First-principles data

| formula | case | method | remark | ⁷¹Ga quadrupole coupling C_Q (eQV_zz/h) [MHz] |
|---|---|---|---|---|
| a-InGaZnO4 obtained at a quenching rate of 3 K ps⁻¹ | Ga atom (bonded to 4 O; 3.42 Å from the defect) at an O vacancy holding one H (charge +1; as H on metal; the missing O was bonded to 2 In, 1 Ga and 1 Zn; nearest metals In at 2.1 Å, Zn at 2.2 Å, Ga at 2.2 Å, In at 2.8 Å and Ga at 3.3 Å) | HSE06 on r2SCAN geometries | such values missed their lab check; a learned potential made the glass; includes a lasting rearrangement of the glass | 12.3 |